When BeCu in Pm-3m, No. 221 (under (110)[001] shear, all other stress components relaxed) is calculated with RPBE (remark: not checked against measurements; in r2SCAN an instability sets in before the peak), the engineering shear strain γ_m corresponding to the stress maximum is 24.5 %.